Calculated properties

At the transition-state theory on r2SCAN+rVV10 level, tricarbonyl(cycloheptatriene)molybdenum adsorbed on a full inhibitor layer of ethanol (bound by EtOH → C2H5O* + ½ H2; 6.7 per nm²), less one molecule per cell, on clean (100)-oriented TiN surface (in-plane cell area 1.78 nm²) (remark: not checked against measurements; with estimated vibrations) shows a Arrhenius activation energy of molecular desorption (250 °C) of 0.56 eV, a log10 of the prefactor of molecular desorption in s⁻¹ (250 °C) of 17.9, a log10 of the rate constant of molecular desorption in s⁻¹ (150 °C) of 11.3 and a log10 of the rate constant of molecular desorption in s⁻¹ (250 °C) of 12.6.

At the transition-state theory on r2SCAN+rVV10 level, bis(ethylcyclopentadienyl)ruthenium adsorbed on a full inhibitor layer of aniline (bound by aniline → C6H6N* + ½ H2; 3.3 per nm²) on bare Ru(10$\bar{1}$0) surface (in-plane cell area 0.92 nm²) (remark: not checked against measurements; crowded by its periodic images; r2SCAN+rVV10's magnetism here may be an artefact; with estimated vibrations) shows a Arrhenius activation energy of molecular desorption (250 °C) of 0.93 eV, a log10 of the prefactor of molecular desorption in s⁻¹ (250 °C) of 18.2, a log10 of the rate constant of molecular desorption in s⁻¹ (150 °C) of 7.1, a log10 of the rate constant of molecular desorption in s⁻¹ (250 °C) of 9.3 and a log10 of the rate constant of molecular desorption in s⁻¹ (350 °C) of 10.7.

According to transition-state theory on optB88-vdW//r2SCAN+rVV10, AlCl3 adsorbed on a full inhibitor layer of (dimethylamino)trimethylsilane (bound by SiMe3(NMe2) → SiC5H14N* + ½ H2; 2.0 per nm²), less one molecule per cell, on bare Mo(110) (1.54 nm² cell) (remark: not checked against measurements; with estimated vibrations) has a Arrhenius activation energy of molecular desorption (250 °C) of 2.82 eV, a log10 of the rate constant of molecular desorption in s⁻¹ (150 °C) of -16.7, a log10 of the rate constant of molecular desorption in s⁻¹ (250 °C) of -10.2 and a log10 of the rate constant of molecular desorption in s⁻¹ (350 °C) of -5.9.

According to transition-state theory on r2SCAN+rVV10, H2O adsorbed on a full inhibitor layer of butylphosphonic acid (bound by BuPO3H2 → PC4H10O3* + ½ H2; 5.2 per nm²) on clean c-TaN(100), distorted (in-plane cell area 1.54 nm²) (remark: this method missed its lab check on layers' densities and losses; the ideal slab's distortion is peculiar to this cell; the reference surface relaxed to a lower form) has a Arrhenius activation energy of molecular desorption (250 °C) of 0.04 eV, a log10 of the prefactor of molecular desorption in s⁻¹ (250 °C) of 12.9, a log10 of the rate constant of molecular desorption in s⁻¹ (150 °C) of 12.4, a log10 of the rate constant of molecular desorption in s⁻¹ (250 °C) of 12.5, a log10 of the rate constant of molecular desorption in s⁻¹ (350 °C) of 12.5 and a log10 of the rate constant of molecular desorption in s⁻¹ (450 °C) of 12.5.

At the transition-state theory on ωB97M-V//r2SCAN+rVV10 level, trimethylindium adsorbed on a full inhibitor layer of butanethiol (bound by BuSH + OH* → C4H9S* + H2O; 3.3 per nm²), less one molecule per cell, on amorphous HfO2 with 6.7 OH per nm² (1.19 nm² cell) (remark: not checked against measurements; one patch of a glass that a learned potential made; with estimated vibrations) shows a Arrhenius activation energy of molecular desorption (250 °C) of 1.11 eV, a log10 of the rate constant of molecular desorption in s⁻¹ (150 °C) of 5.7, a log10 of the rate constant of molecular desorption in s⁻¹ (250 °C) of 8.2 and a log10 of the rate constant of molecular desorption in s⁻¹ (350 °C) of 9.9.

According to transition-state theory on optB88-vdW//r2SCAN+rVV10, AlCl3 adsorbed on a full inhibitor layer of aniline (bound by aniline → C6H6N* + ½ H2; 5.4 per nm²) on bare Cu(111) surface (in-plane cell area 1.48 nm²) (remark: not checked against measurements; with estimated vibrations) has a Arrhenius activation energy of molecular desorption (250 °C) of 0.73 eV, a log10 of the rate constant of molecular desorption in s⁻¹ (150 °C) of 7.8, a log10 of the rate constant of molecular desorption in s⁻¹ (250 °C) of 9.5 and a log10 of the rate constant of molecular desorption in s⁻¹ (350 °C) of 10.6.

At the transition-state theory on r2SCAN+rVV10 level, (cyclopentadienyl)trimethoxohafnium adsorbed on a full inhibitor layer of butanethiol (bound by BuSH → C4H9S* + ½ H2; 6.1 per nm²), less one molecule per cell, on bare W(110) (1.48 nm² cell) (remark: not checked against measurements; the reference layer relaxed to a lower form; with estimated vibrations) shows a Arrhenius activation energy of molecular desorption (250 °C) of 0.61 eV, a log10 of the prefactor of molecular desorption in s⁻¹ (250 °C) of 18.3, a log10 of the rate constant of molecular desorption in s⁻¹ (150 °C) of 11.0 and a log10 of the rate constant of molecular desorption in s⁻¹ (250 °C) of 12.4.

According to transition-state theory on rev-vdW-DF2//r2SCAN+rVV10, H2O adsorbed on a full inhibitor layer of acetic acid (bound by AcOH + OH* → C2H3O2* + H2O; 3.8 per nm²) on non-crystalline RuO$_{2}$ skin on Ru(0001) carrying 3.8 OH groups per nm² (native oxide of ruthenium, modelled) (in-plane cell area 1.57 nm²) (remark: r2SCAN+rVV10 missed its lab check on layers' densities and losses; its electronic state is in doubt; one patch of a glass that a learned potential made) has a Arrhenius activation energy of molecular desorption (250 °C) of 1.04 eV, a log10 of the rate constant of molecular desorption in s⁻¹ (150 °C) of 4.9, a log10 of the rate constant of molecular desorption in s⁻¹ (250 °C) of 7.3, a log10 of the rate constant of molecular desorption in s⁻¹ (350 °C) of 8.9 and a log10 of the rate constant of molecular desorption in s⁻¹ (450 °C) of 10.0.

According to transition-state theory on optB88-vdW//r2SCAN+rVV10, bis(ethylbenzene)molybdenum adsorbed on dried a-SiO$_{2}$ with strained, exposed Si sites and 1.4 free OH/nm² (in-plane cell area 1.45 nm²) (remark: not checked against measurements; one patch of a glass that a learned potential made; the slab has a lower form) has a Arrhenius activation energy of molecular desorption (250 °C) of 1.20 eV, a log10 of the rate constant of molecular desorption in s⁻¹ (150 °C) of 4.7, a log10 of the rate constant of molecular desorption in s⁻¹ (250 °C) of 7.5, a log10 of the rate constant of molecular desorption in s⁻¹ (350 °C) of 9.3 and a log10 of the rate constant of molecular desorption in s⁻¹ (450 °C) of 10.6.